First-principles data

[DFT (r2SCAN)] HfRh3Ge2 (P63/mmc): electron occupation of the 5d subshell per hafnium atom = 2.8, hafnium 5d band centre (filled states only, Fermi level at zero) = -3.18 eV, electron occupation of the 4d subshell per rhodium atom = 8.3, rhodium 4d band centre (filled states only, Fermi level at zero) = -3.27 eV, electron occupation of the 4s subshell per germanium atom = 1.3, germanium 4s band centre (filled states only, Fermi level at zero) = -9.92 eV